Calculated properties

According to r2SCAN ΔSCF, an O atom (neighbours Zn at 1.87 Å (which has 4 O), Ga at 1.89 Å (4 O), In at 2.21 Å (6 O); 2.16 Å from the defect) at an O vacancy holding two H (charge 0; as two H on metals; the missing O was bonded to 1 In and 2 Ga; nearest metals Ga at 2.0 Å, Ga at 2.0 Å, In at 2.4 Å, Zn at 2.9 Å and Zn at 3.0 Å) in non-crystalline InGaZnO$_4$ (remark: not checked against measurements; a learned potential made the glass) has a XPS chemical shift ΔE$_b$ of the O 1s level relative to its mean in the defect-free film of -0.21 eV.

According to HSE06 ΔSCF on r2SCAN geometries, an yttrium–oxygen divacancy (VY–VO) in cubic Y$_2$O$_3$ (Ia$\bar{3}$) (charge -1, on the Y site with 6 O at 2.25 to 2.33 Å, atom: O with 3 Y at 2.12 to 2.21 Å, 2.6 Å from the defect) (remark: such values missed their lab check) has an E$_B$(O 1s) − E$_B$(O 1s, perfect crystal) of -1.15 eV.

At the r2SCAN ΔSCF level, Al-site Rh (RhAl) in alpha-Al$_2$O$_3$ (charge 0, atom: O with 3 Al at 1.85 to 2.01 Å and 1 Rh at 2.02 Å, 2.0 Å from the defect) (remark: such values missed their lab check) shows an E$_B$(O 1s) − E$_B$(O 1s, perfect crystal) of 0.08 eV, an initial-state component of the oxygen 1s XPS chemical shift, referenced to the defect-free host of 0.56 eV and a final-state term of the O 1s CLS (referenced to the defect-free bulk) of -0.48 eV.

According to r2SCAN ΔSCF, a complex of a B-site vacancy and N-site O (VB–ON) in BN (F$\bar{4}$3m) (charge -2, atom: O with 3 B at 1.52 Å, part of the defect) (remark: such values missed their lab check) has an O 1s XPS chemical shift vs. O on the N site (q = +1) of -2.85 eV, an initial-state O 1s binding-energy shift with respect to the O_N defect with charge +1 of -3.42 eV and a core-hole screening contribution to the O 1s binding-energy shift with respect to substitutional O_N with charge +1 of 0.57 eV.

At the PBEsol ΔSCF on r2SCAN+rVV10 geometries level, an O atom (in C4H11HfO3; bonded to C and Hf; one of 2 alike) of the adsorbed product of the step O-Hf(OEt)3* + H2O → O-Hf(OH)(OEt)2* + EtOH (earlier: Hf(OEt)4 monomer binds at O-H and loses OEt as EtOH) on α-cristobalite SiO$_2$(101) surface with 4.9 single silanol groups per nm² (adsorption density 0.61 nm⁻²) (remark: not checked against measurements; the product may have lower forms) shows a core-level O 1s binding-energy shift (relative to O bonded to C and Hf in gaseous Hf(OEt)4) of 0.46 eV.

At the r2SCAN ΔSCF level, an O atom (neighbours Ga at 1.82 Å (which has 5 O), Zn at 1.93 Å (4 O), In at 2.11 Å (5 O); 2.78 Å from the defect) at an O vacancy (charge +2; the missing O was bonded to 2 In and 1 Zn; nearest metals In at 2.6 Å, In at 2.6 Å, Zn at 2.9 Å, Ga at 3.1 Å and In at 3.5 Å) in amorphous indium gallium zinc oxide with an atomic ratio of In:Ga:Zn = 3:1:1 (remark: not checked against measurements; a learned potential made the glass; includes a lasting rearrangement of the glass; without the cell's charged background, about 0.2 eV higher per unit of positive charge) shows a XPS chemical shift ΔE$_b$ of the O 1s level relative to its mean in the defect-free film of -0.32 eV.

According to HSE06 ΔSCF on r2SCAN geometries, an O atom (neighbours Ga at 1.83 Å (which has 4 O), Ga at 1.85 Å (4 O), Ga at 1.95 Å (5 O); 2.42 Å from the defect) at an O vacancy holding one H (charge +1; as H on metal; the missing O was bonded to 2 In and 2 Ga; nearest metals In at 2.0 Å, Ga at 2.3 Å, In at 2.3 Å, Ga at 2.4 Å and In at 2.9 Å) in amorphous indium gallium zinc oxide with an atomic ratio of In:Ga:Zn = 3:2:1 (remark: not checked against measurements; a learned potential made the glass; without the cell's charged background, about 0.2 eV higher per unit of positive charge) has a XPS chemical shift ΔE$_b$ of the O 1s level relative to its mean in the defect-free film of 1.19 eV.

At the PBEsol ΔSCF on HSE06 geometries level, an O atom (bonded to 2 Si at 1.63 Å with an angle of 151°; 6.0 Å from the defect's centre; 5.0 Å into the amorphous SiO2 from the interface) at interstitial H (charge +1; 4.7 Å into the amorphous SiO2 from the interface) in a stack of SiO2 on Si(001) under 1.5% biaxial tension (remark: atoms' shifts narrowly missed their lab check; one small model of the interface) shows an O 1s BE shift vs. the same atom without the defect of 0.42 eV, an initial-state component of the O 1s CLS vs. the same atom in the defect-free cell of 0.41 eV and an O 1s chemical shift due to final-state effects, relative to the same atom in the defect-free system of 0.01 eV.

At the HSE06 ΔSCF level, an O atom (bonded to 2 Ge at 1.77 Å with an angle of 125°; 5.0 Å into the amorphous GeO2 from the interface) in a stack of (001)Ge/GeO$_2$ structure (remark: atoms' shifts narrowly missed their lab check; one small model of the interface) shows an E$_B$ − ⟨E$_B$⟩ for O 1s (average taken inside the amorphous GeO$_2$) of -0.01 eV.

According to r2SCAN ΔSCF on HSE06 geometries, an O atom (bonded to 1 Zn at 2.14 Å, 2 Hf at 2.17 to 2.33 Å and 1 In at 2.25 Å; 0.7 Å into the amorphous InGa3Zn2O8 from the interface) in a stack of a-HfO$_2$/a-InGa$_3$Zn$_2$O$_8$ stack (remark: atoms' shifts narrowly missed their lab check; one small model of the interface) has an E$_B$ − ⟨E$_B$⟩ for O 1s (average taken inside the amorphous InGa$_3$Zn$_2$O$_8$) of -0.99 eV.

According to r2SCAN ΔSCF on r2SCAN+rVV10 geometries, an O atom (bonded to C, and to Al of the surface; one of 2 alike) of intact adsorbed CO2 on clean (10$\bar{1}$0) surface of AlN (adsorption density 1.08 nm⁻²) (remark: not checked against measurements) has an O 1s core-level shift with respect to C-bound O in gaseous CO$_2$ of -4.32 eV, an O 1s binding-energy shift excluding final-state relaxation, relative to O bound to C in gaseous CO$_2$ of -1.63 eV and an O 1s BE shift due to final-state effects, referenced to O bound to C in CO$_2$ vapor of -2.69 eV.

At the HSE06 ΔSCF on r2SCAN geometries level, an O atom (neighbours In at 2.04 Å (which has 6 O), In at 2.14 Å (5 O), In at 2.15 Å (7 O); 3.4 Å from the defect) at an O vacancy (charge 0; the missing O was bonded to 1 In and 2 Ga; nearest metals Ga at 1.4 Å, Ga at 1.6 Å, In at 2.6 Å, In at 3.8 Å and In at 3.9 Å) in amorphous In-Ga mixed oxide with a molar In-to-Ga ratio of 1:1 (remark: not checked against measurements; a learned potential made the glass) shows a XPS chemical shift ΔE$_b$ of the O 1s level relative to its mean in the defect-free film of -0.64 eV.

At the PBEsol ΔSCF on r2SCAN geometries level, Hf-site Cu (CuHf) in monoclinic HfO$_2$ (P2$_1$/c) (charge -3, atom: O with 3 Hf at 2.04 to 2.15 Å, 3.1 Å from the defect) (remark: such values missed their lab check) shows an oxygen 1s core-electron binding energy minus its value at the same site in the defect-free lattice of -1.33 eV and an O 1s binding energy minus its site-averaged value in the defect-free lattice of -1.10 eV.

According to r2SCAN ΔSCF, an O atom (of a hydroxyl; neighbours Ga at 2.05 Å (which has 5 O), Zn at 2.12 Å (5 O), In at 2.22 Å (5 O); H at 0.984 Å; 0.98 Å from the defect) at interstitial H (charge +1; as a hydroxyl; nearest metals Zn at 2.6 Å, Ga at 2.7 Å, Zn at 2.8 Å, Zn at 2.8 Å and In at 2.9 Å) in amorphous In-Ga-Zn oxide (In:Ga:Zn = 5:1:6) (remark: a learned potential made the glass; without the cell's charged background, about 0.2 eV higher per unit of positive charge) has a XPS chemical shift ΔE$_b$ of the O 1s level relative to its mean in the defect-free film of 2.09 eV.

According to r2SCAN ΔSCF, an O atom (of a hydroxyl; neighbours Ga at 1.88 Å (which has 4 O), In at 2.14 Å (5 O); H at 1.007 Å; 1.01 Å from the defect) at interstitial H (charge +1; as a hydroxyl; nearest metals Ga at 2.4 Å, In at 2.7 Å, In at 2.7 Å, Ga at 3.0 Å and Zn at 3.3 Å) in amorphous indium gallium zinc oxide with an atomic ratio of In:Ga:Zn = 1:3:2 (remark: a learned potential made the glass; without the cell's charged background, about 0.2 eV higher per unit of positive charge) has a XPS chemical shift ΔE$_b$ of the O 1s level relative to its mean in the defect-free film of 1.23 eV.

According to PBEsol ΔSCF on r2SCAN+rVV10 geometries, an O atom (bonded to H and C, and to Ru of the surface) of intact adsorbed iPrOH on clean (110) surface of RuAl (adsorption density 1.00 nm⁻²) (remark: not checked against measurements) has a core-level O 1s binding-energy shift (relative to O bonded to H and C in gaseous iPrOH, after adding the adsorbate-free surface's work function) of -0.63 eV.

At the HSE06 ΔSCF on r2SCAN geometries level, an O atom (neighbours Ga at 1.88 Å (which has 4 O), In at 2.12 Å (5 O), In at 2.27 Å (6 O), In at 2.51 Å (5 O); 2.84 Å from the defect) at an O vacancy holding one H (charge +1; as H on metal; the missing O was bonded to 3 In and 1 Ga; nearest metals In at 2.0 Å, Ga at 2.0 Å, In at 2.7 Å, In at 3.3 Å and Ga at 3.6 Å) in amorphous indium gallium zinc oxide with an atomic ratio of In:Ga:Zn = 2:1:1 (remark: not checked against measurements; a learned potential made the glass; without the cell's charged background, about 0.2 eV higher per unit of positive charge) shows a XPS chemical shift ΔE$_b$ of the O 1s level relative to its mean in the defect-free film of 0.56 eV.

According to HSE06 ΔSCF on r2SCAN geometries, an O atom (of a hydroxyl; neighbours In at 2.12 Å (which has 6 O), In at 2.20 Å (5 O); H at 0.968 Å; 0.97 Å from the defect) at an O vacancy holding two H (charge +2; as one H on metal and a hydroxyl; the missing O was bonded to 3 In; nearest metals In at 1.8 Å, In at 2.3 Å, In at 2.3 Å, In at 3.2 Å and In at 3.6 Å) in amorphous indium gallium zinc oxide with an atomic ratio of In:Ga:Zn = 10:1:1 (remark: a learned potential made the glass; without the cell's charged background, about 0.2 eV higher per unit of positive charge) has a XPS chemical shift ΔE$_b$ of the O 1s level relative to its mean in the defect-free film of 1.72 eV.

At the PBEsol ΔSCF on r2SCAN+rVV10 geometries level, an O atom (bonded to C, and to 2 W of the surface; one of 2 alike) of intact adsorbed tricarbonyl(2,3-dimethylbutadiene)ruthenium on bare W(110) (coverage 0.88 per nm²) (remark: not checked against measurements; at best metastable, as a reacted form is lower) shows a vacuum-referenced O 1s BE shift (WF of the adsorbate-free surface added) from O bound to C in Ru(DMBD)(CO)$_3$ vapor of -2.63 eV.

According to PBEsol ΔSCF on r2SCAN geometries, a complex of an interstitial O atom and N-site C ($\mathrm{O_{i}}$–$\mathrm{C_{N}}$) in beta-Si$_3$N$_4$ (charge +1, on the N site with 3 Si at 1.73 Å, atom: O with 1 C at 1.24 Å and 1 Si at 1.62 Å, part of the defect) (remark: such values missed their lab check; less sure, as charge may have moved towards the hole) has an O 1s XPS chemical shift vs. O on the N site (q = +1) of -0.46 eV.

According to PBEsol ΔSCF on HSE06 geometries, an O atom (bonded to 1 Si at 1.63 Å and 2 Hf at 2.08 to 2.22 Å; 4.7 Å from the defect's centre; 1.0 Å into the amorphous HfO2 from the interface) at an O vacancy (charge -2; 3.1 Å into the amorphous SiO2 from the interface) in a stack of amorphous HfO2 on amorphous SiO2 (remark: atoms' shifts narrowly missed their lab check; one small model of the interface) has a ΔE$_B$(O 1s) referenced to the average line position inside the a-HfO$_2$ layer without the defect of 0.26 eV, an initial-state component of the O 1s binding-energy shift, referenced to the average peak position inside the pristine a-HfO$_2$ of -0.26 eV and a core-hole relaxation contribution to the O 1s chemical shift vs. the defect-free a-HfO$_2$ interior average of 0.52 eV.

At the r2SCAN ΔSCF on HSE06 geometries level, an O atom (bonded to 1 Si at 1.61 Å and 2 Hf at 2.17 to 2.21 Å; 0.5 Å into the amorphous HfO2 from the SiO2/HfO2 interface nearest the channel's lower face) in a stack of HfO$_2$ on (001) Si with a nitrided SiO$_2$ IL (remark: atoms' shifts narrowly missed their lab check; one small model of the interface; includes this model's interface dipole) shows an O 1s core-electron binding-energy shift ΔE$_b$ against the interior average of the amorphous SiO$_2$ on the top face of the channel of -0.19 eV.

According to PBEsol ΔSCF on HSE06 geometries, an O atom (bonded to 1 Si at 1.61 Å, 1 In at 2.02 Å and 1 Zn at 2.30 Å; 2.6 Å from the defect's centre; 0.5 Å into the amorphous SiO2 from the interface) at an O vacancy with added F (charge +1; 2.1 Å into the amorphous SiO2 from the interface) in a stack of a-SiO$_2$/a-InGaZnO$_4$ stack (remark: atoms' shifts narrowly missed their lab check; one small model of the interface; includes a wider rearrangement of the stack; atoms move off their sites; includes this model's interface dipole) has a ΔE$_B$(O 1s) referenced to the average line position inside the a-InGaZnO$_4$ layer without the defect of 0.81 eV, an initial-state component of the O 1s binding-energy shift, referenced to the average peak position inside the pristine a-InGaZnO$_4$ of -0.06 eV and a core-hole relaxation contribution to the O 1s chemical shift vs. the defect-free a-InGaZnO$_4$ interior average of 0.87 eV.

According to PBEsol ΔSCF on r2SCAN geometries, an O atom (bonded to 1 Ti at 2.02 Å and 2 Hf at 2.02 to 2.09 Å; 2.7 Å from the defect's centre; 2.0 Å into the monoclinic HfO2(010) from the electrode's outer plane) at C on O's site (2.2 Å into the monoclinic HfO2(010) from the electrode's outer plane) in a stack of m-HfO$_2$(010) with TiN(001) top and bottom electrodes (remark: atoms' shifts narrowly missed their lab check; one small model of the interface; the stack has a lower, rebuilt form; includes a wider rearrangement of the stack) has an O 1s BE shift vs. the same atom without the defect of -1.10 eV, an initial-state component of the O 1s CLS vs. the same atom in the defect-free cell of -0.87 eV and an O 1s chemical shift due to final-state effects, relative to the same atom in the defect-free system of -0.23 eV.